Calculated properties

When rhombohedral CsRb2Ag3Sb2 (R-3m) is calculated with r2SCAN+rVV10, the E_form is -0.4 eV/atom.